{"formula": "Sr2SBr2", "sg": "R-3m", "xc": "vdW-DF-cx", "theoretical electronic band gap [eV]": 3.61}
{"formula": "monoclinic Hg3 Se3 Te1 Zn1", "sg": "Cm, No. 8", "xc": "DFT-PBEsol", "theoretical electronic band gap [eV]": 0.00}
{"formula": "tetragonal Au1 La1 Sn1 Zn2", "sg": "I4mm, No. 107", "xc": "WC", "theoretical electronic band gap [eV]": 0.00}
{"formula": "trigonal S2 Sn1 Te2 Ti1", "sg": "P3m1, No. 156", "xc": "HISS", "theoretical electronic band gap [eV]": 0.00}
{"formula": "Ga2Al2PSb2As", "sg": "C2", "xc": "WC", "theoretical electronic band gap [eV]": 0.79}
{"formula": "Pt3Au6ZnHg2", "sg": "Cmm2", "case": "+1% biaxial strain in the (100) plane", "xc": "DFT-PBEsol", "theoretical electronic band gap [eV]": 0.00}
{"formula": "monoclinic Br4 I2 K2 Th1", "sg": "C2/m, No. 12", "xc": "rev-vdW-DF2", "theoretical electronic band gap [eV]": 3.50}
{"formula": "monoclinic Cs1 O3 Rb1 Sn2", "sg": "C2, No. 5", "xc": "DFT-HSE06", "theoretical electronic band gap [eV]": 2.18}
{"formula": "tetragonal Au3 Mg2 Sc2 Zn1", "sg": "P-4m2, No. 115", "xc": "HSE12s", "theoretical electronic band gap [eV]": 0.00}
{"formula": "SrZrO3", "sg": "R-3c", "xc": "M05-2X", "theoretical electronic band gap [eV]": 8.67}
{"formula": "Y3C", "sg": "R-3c", "xc": "DFT-HSE06", "theoretical electronic band gap [eV]": 0.00}
{"formula": "rhombohedral ordered W0.5Mo0.5O3", "sg": "R3m, No. 160", "case": "-1% uniaxial strain along [0001]", "xc": "ωB97X", "theoretical electronic band gap [eV]": 8.74}
{"formula": "rhombohedral Mo3 V2", "sg": "R-3m, No. 166", "xc": "DFT-HSE06", "theoretical electronic band gap [eV]": 0.00}
{"formula": "tetragonal Al1 C1 Co2 Fe1", "sg": "P4/mmm, No. 123", "case": "-2% biaxial strain in the (100) plane", "xc": "DFT-HSE06", "theoretical electronic band gap [eV]": 0.00}
{"formula": "tetragonal ordered Cd0.75Zn0.25Pt", "sg": "I4/mmm, No. 139", "xc": "HSE12", "theoretical electronic band gap [eV]": 0.00}
{"formula": "tetragonal Hf1 In2 Zn2 Zr3", "sg": "I4mm, No. 107", "xc": "HISS", "theoretical electronic band gap [eV]": 0.00}
{"formula": "orthorhombic indium antimonate (InSbO4)", "sg": "Cmcm, No. 63", "xc": "DD-PBE0", "theoretical electronic band gap [eV]": 3.51}
{"formula": "trigonal Pt1 S8 Sn1 Zr2", "sg": "P3m1, No. 156", "case": "on the lattice of Ti2SnPtS8", "xc": "r2SCAN0", "theoretical electronic band gap [eV]": 1.94}
{"formula": "MnFeCo2Ni8", "sg": "Fmm2", "xc": "DFT-r2SCAN", "theoretical electronic band gap [eV]": 0.00}
{"formula": "orthorhombic Cr1 Mo1 V2", "sg": "Immm, No. 71", "xc": "HSE03", "theoretical electronic band gap [eV]": 0.00}
{"formula": "cubic Nb1 Ni4 Pt1", "sg": "F-43m, No. 216", "xc": "DFT-HSE06", "theoretical electronic band gap [eV]": 0.00}
{"formula": "rhombohedral La1 Lu3 O6", "sg": "R3, No. 146", "case": "on the lattice of LaY3O6", "xc": "DFT-HSE06", "theoretical electronic band gap [eV]": 5.48}
{"formula": "tetragonal Co2 Si2 Ti1", "sg": "I4/mmm, No. 139", "case": "on the lattice of Co2HfSi2", "xc": "HISS+SOC", "theoretical electronic band gap [eV]": 0.00}
{"formula": "orthorhombic Ag2 Au2 Pd1 Pt1 Y2", "sg": "C222, No. 21", "xc": "DFT (LDA)", "theoretical electronic band gap [eV]": 0.00}